ZrTiN2 (P-6m2) was studied in PBEsol, where its DOS within ~0.2 eV of EF equals 0.273 states/eV per atom.
Within LDA, SnZnSeTe (P3m1) is found to have a theoretical electronic gap between occupied and empty levels of 0.000 eV.
A (110) slab of ordered Ge0.5Si0.5O2 (C222_1) (15.2-Å-thick slab) was studied in HSE06@PBE, where its EA equals 3.84 eV.
Within MACE-MPA-0+D3(BJ) (machine-learned potential), V(N)[0] (next to 2 Al and 4 Sc) in ordered Sc0.5Al0.5N (P4/mmm) (32-atom host supercell, chemical potentials taken from the elemental phases) is found to have a formation energy E_f of 2.90 eV.